Formula	Case	Functional	Remark	log₁₀ of the equilibrium fractional surface coverage of the undissociated molecule at 250 °C, reactions excluded
amorphous Si₃N₄ surface with 4.3 NH₂ nm⁻² and 4.3 NH nm⁻²	bis(cyclopentadienyl)cobalt adsorbed, in-plane cell area 1.16 nm², pressure of the gas 10 Pa	transition-state theory on HSE06-D3(BJ)//r2SCAN+rVV10	not checked against measurements; one patch of a glass that a learned potential made; the slab has a lower form	-6.1